Calculated properties

Within r2SCAN-L, LuLaO3 (C2/m, no. 12) (remark: doubtful) is found to have a harmonic mean of the directional hole effective masses of 2.347 mₑ.
Within r2SCAN+D3(BJ), AlGaInP3 (Cc, no. 9) is found to have a harmonic mean of the directional hole effective masses of 0.274 mₑ.
Within DFT (LDA), PdSiS3 (C2/m, no. 12) is found to have a harmonic mean of the directional hole effective masses of 1.254 mₑ.
An isolated sheet of Mo3W2S9Se (Cm, no. 8) (2L) was studied in r2SCAN+D3(BJ), where its harmonic mean of the directional hole effective masses equals 1.020 mₑ.
Within hybrid DFT (HSE06), AcCsS2 (R3m, no. 160) (remark: doubtful) is found to have a harmonic mean of the directional hole effective masses of 1.050 mₑ.
Within r2SCAN+D4, LaAt3 (Cmcm) is found to have a harmonic mean of the directional hole effective masses of 0.468 mₑ.
Cu2CaSiSe3Te (Cm, no. 8) was studied in DFT (r2SCAN), where its harmonic mean of the directional hole effective masses equals 0.555 mₑ.
N2SI2 (P21/c) was studied in r2SCAN+D3(BJ) (remark: doubtful), where its harmonic mean of the directional hole effective masses equals 1.236 mₑ.
Within mBEEF, Cs8S2TeSe (C2/m, no. 12) (remark: doubtful) is found to have a harmonic mean of the directional hole effective masses of 3.549 mₑ.
Within SG4, an isolated sheet of Po2Bi2S (R-3m, no. 166) (2L) is found to have a harmonic mean of the directional hole effective masses of 0.211 mₑ.
Na4SeS3 (P3m1, no. 156) was studied in hybrid DFT (HSE06), where its harmonic mean of the directional hole effective masses equals 0.960 mₑ and its energy of mixing ΔE_mix (reference states: NaSe and NaS, both in space group P63/mmc) equals 7.459 meV per atom.
An isolated sheet of NpO2F2 (R-3m, no. 166) (3L) was studied in rVV10 (remark: doubtful: the gap is so narrow that the bands may be inverted), where its harmonic mean of the directional hole effective masses equals 7.759 mₑ.